Relaxed structures from a DFT study of the reaction As (adatom) + P (top layer) → As (top layer) + P (adatom) (an adatom's exchange into the top layer) on clean InP(110)

They can include metastable forms and reference structures, such as a clean host or a free molecule. Learned potentials proposed many of the starting structures, and made any amorphous part.

A slab (AsH12In30P30, net moment 1 μB), relaxed in r2SCAN+rVV10 with the first 24 atoms held:
73
Lattice="12.4857 0 0 0 11.7716 0 0 0 22.5" pbc="T T F"
H 0 1.01 6
H 4.162 1.01 6
H 8.324 1.01 6
H 0 6.896 6
H 4.162 6.896 6
H 8.324 6.896 6
H 2.081 3.589 6.261
H 6.243 3.589 6.261
H 10.405 3.589 6.261
H 2.081 9.475 6.261
H 6.243 9.475 6.261
H 10.405 9.475 6.261
In 0 0 7.429
In 4.162 0 7.429
In 8.324 0 7.429
P 2.081 4.414 7.429
P 6.243 4.414 7.429
P 10.405 4.414 7.429
In 0 5.886 7.429
In 4.162 5.886 7.429
In 8.324 5.886 7.429
P 2.081 10.3 7.429
P 6.243 10.3 7.429
P 10.405 10.3 7.429
In 2.081 2.849 9.449
P 4.169 1.383 9.532
P 12.479 1.384 9.532
In 6.251 2.868 9.487
In 10.396 2.868 9.487
P 4.171 7.288 9.528
P 8.324 7.277 9.532
P 12.477 7.288 9.527
In 2.081 8.745 9.477
In 6.252 8.753 9.481
In 10.395 8.753 9.481
P 8.324 1.37 9.553
P 2.081 4.402 11.487
In 4.185 11.605 11.543
In 12.463 11.604 11.542
P 6.264 4.348 11.589
P 10.384 4.348 11.589
In 4.192 5.839 11.597
In 12.455 5.839 11.597
In 8.324 5.871 11.634
P 2.081 10.149 11.607
P 6.25 10.126 11.633
P 10.398 10.125 11.633
In 8.324 11.626 11.597
In 2.08 2.778 13.422
P 4.181 1.381 13.533
P 12.466 1.381 13.532
P 8.324 1.368 13.65
In 6.254 2.836 13.674
In 10.393 2.835 13.673
P 0.024 7.24 13.76
P 4.138 7.24 13.76
P 8.324 7.351 13.762
In 2.08 8.807 13.827
In 6.189 8.824 13.901
In 10.459 8.824 13.902
In 4.28 5.27 15.333
In 12.369 5.27 15.333
In 8.325 5.376 15.316
In 8.325 11.322 15.421
In 0.138 11.638 15.564
In 4.027 11.633 15.562
P 2.081 3.959 15.756
P 6.31 4.014 15.979
P 10.339 4.014 15.979
P 2.081 10.077 16.009
P 6.148 10.236 16.04
P 10.502 10.237 16.041
As 2.079 1.828 16.744

A slab (AsH12In30P30, net moment 1 μB), relaxed in r2SCAN+rVV10 with the first 24 atoms held:
73
Lattice="12.4857 0 0 0 11.7716 0 0 0 22.5" pbc="T T F"
H 0 1.01 6
H 4.162 1.01 6
H 8.324 1.01 6
H 0 6.896 6
H 4.162 6.896 6
H 8.324 6.896 6
H 2.081 3.589 6.261
H 6.243 3.589 6.261
H 10.405 3.589 6.261
H 2.081 9.475 6.261
H 6.243 9.475 6.261
H 10.405 9.475 6.261
In 0 0 7.429
In 4.162 0 7.429
In 8.324 0 7.429
P 2.081 4.414 7.429
P 6.243 4.414 7.429
P 10.405 4.414 7.429
In 0 5.886 7.429
In 4.162 5.886 7.429
In 8.324 5.886 7.429
P 2.081 10.3 7.429
P 6.243 10.3 7.429
P 10.405 10.3 7.429
P -0.001 1.389 9.531
P 4.166 1.391 9.534
P 8.319 1.391 9.534
In 2.084 2.861 9.478
In 6.243 2.871 9.488
In 10.403 2.858 9.472
P 0.001 7.288 9.52
P 4.169 7.271 9.535
P 8.32 7.27 9.538
In 2.091 8.746 9.47
In 6.244 8.755 9.482
In 10.395 8.751 9.481
P 2.091 4.305 11.59
P 6.24 4.294 11.62
P 10.416 4.33 11.57
In 0.02 5.787 11.552
In 4.171 5.79 11.588
In 8.308 5.781 11.589
P 2.091 10.194 11.572
P 6.236 10.19 11.601
P 10.38 10.188 11.597
In 12.48 11.644 11.556
In 4.165 11.692 11.595
In 8.308 11.691 11.595
P 0.038 1.349 13.637
P 12.468 7.288 13.601
P 4.163 1.412 13.684
P 8.353 1.434 13.662
In 2.066 2.884 13.742
In 10.498 2.871 13.672
P 4.142 7.278 13.671
P 8.314 7.258 13.671
In 2.068 8.764 13.715
In 6.252 2.894 13.807
In 6.239 8.751 13.752
In 10.389 8.756 13.755
In 4.158 11.267 15.319
In 8.333 11.305 15.31
In 12.483 11.252 15.323
In 4.051 5.422 15.369
In 8.108 5.532 15.491
In 0.019 5.755 15.594
P 9.933 3.763 16.008
P 6.102 4.165 16.048
P 2.081 10.008 15.96
P 6.255 10.047 15.964
P 10.394 10.032 15.978
As 1.941 4.099 16.105
P 10.401 5.658 16.949

A slab (AsH12In30P30, net moment 1 μB), relaxed in r2SCAN+rVV10 with the first 24 atoms held:
73
Lattice="12.4857 0 0 0 11.7716 0 0 0 22.5" pbc="T T F"
H 0 1.01 6
H 4.162 1.01 6
H 8.324 1.01 6
H 0 6.896 6
H 4.162 6.896 6
H 8.324 6.896 6
H 2.081 3.589 6.261
H 6.243 3.589 6.261
H 10.405 3.589 6.261
H 2.081 9.475 6.261
H 6.243 9.475 6.261
H 10.405 9.475 6.261
In 0 0 7.429
In 4.162 0 7.429
In 8.324 0 7.429
P 2.081 4.414 7.429
P 6.243 4.414 7.429
P 10.405 4.414 7.429
In 0 5.886 7.429
In 4.162 5.886 7.429
In 8.324 5.886 7.429
P 2.081 10.3 7.429
P 6.243 10.3 7.429
P 10.405 10.3 7.429
In 2.083 8.735 9.449
P 4.171 1.401 9.528
P 8.323 1.393 9.529
P 12.48 1.401 9.529
In 2.083 2.86 9.478
In 6.251 2.867 9.48
In 10.399 2.864 9.478
P 4.169 7.268 9.534
P 12.481 7.27 9.532
In 6.25 8.754 9.487
In 10.396 8.752 9.486
P 8.323 7.256 9.552
In 4.185 5.72 11.547
In 12.462 5.719 11.542
P 2.082 10.289 11.488
P 6.25 4.241 11.63
P 10.399 4.239 11.628
P 2.082 4.263 11.609
In 8.326 5.737 11.591
P 6.269 10.236 11.588
P 10.381 10.234 11.589
In 4.195 11.721 11.595
In 12.454 11.72 11.595
In 8.326 11.765 11.634
In 2.081 8.665 13.422
P 4.181 7.268 13.535
P 12.467 7.268 13.531
P 8.323 7.248 13.645
In 6.258 8.718 13.667
In 10.389 8.716 13.668
P 0.017 1.356 13.753
P 4.145 1.36 13.752
P 8.325 1.478 13.763
In 2.08 2.917 13.827
In 6.188 2.956 13.905
In 10.46 2.954 13.904
In 4.341 11.179 15.331
In 12.314 11.176 15.334
In 8.328 11.268 15.303
In 8.329 5.44 15.427
In 0.17 5.767 15.574
In 4.005 5.764 15.578
As 2.085 9.829 15.864
P 2.086 4.17 16.007
P 6.142 4.368 16.043
P 10.516 4.37 16.041
P 6.337 9.889 15.977
P 10.315 9.889 15.98
P 2.079 7.628 16.663
